Compound & System & Method & Remark & Electric quadrupole coupling constant C_Q of the O-17 nucleus [MHz] \\
\hline
a-InGaZnO$_4$ obtained at a quenching rate of 270 K ps⁻¹ & O atom (bonded to 2 In and 1 Ga; 3.87 Å from the defect) at an O vacancy holding one H (charge -1; as H on metal; the missing O was bonded to 2 In, 1 Ga and 1 Zn; nearest metals In at 1.9 Å, Ga at 1.9 Å, Zn at 2.0 Å, In at 2.7 Å and Ga at 3.6 Å) & HSE06 on r2SCAN geometries & such values missed their lab check; a learned potential made the glass; it may ionize in a larger cell; metals trap two of the electrons, and in HSE06 such forms are almost never as stable as charge +1 & 4.16 \\